{"compound": "Nb₅Mn₃", "space_group": "No. 229", "system": "double counting: fixed, bands: pbesol, kelvin: 600", "method": "PBEsol+DMFT at 600 K with a fixed double counting, paramagnetic", "paramagnetic DMFT band gap [eV]": 0.0, "mass renormalisation factor within DMFT": 1.29, "DMFT Sommerfeld coefficient per mole of formula units [mJ/(mol K²)]": 15.4, "largest dynamically screened local magnetic moment along a single axis in the paramagnetic phase (DMFT) [Bohr magnetons]": 0.28, "maximum instantaneous local moment along a single axis (DMFT) [Bohr magnetons]": 1.97}
{"compound": "NiCoAlO₄", "space_group": "No. 122", "method": "r²SCAN", "site magnetic moment (max.) [Bohr magnetons]": 1.63, "saturation magnetic polarisation J_s [T]": 0.00, "E(lowest non-FM order) − E(FM) [meV per magnetic atom]": -6}
{"compound": "In₂Al₃N₅", "space_group": "No. 4", "method": "r²SCAN", "formation energy per atom [eV/atom]": -1.0}
{"compound": "Pt3Zn5Sn2", "space_group": "I-43m", "method": "r²SCAN", "computed energy band gap [eV]": 0.0}